DFT results

PBEsol+DMFT at 600 K with J = 0.4 eV and a fixed double counting run on L21 Fe₂TiSb, j: 0.4, double counting: fixed, kelvin: 600 finished: smaller of the magnetic-ion shares of the valence and conduction band edge states in DMFT, taken as 0 when no gap exists or a wide band sets it = 0.0 %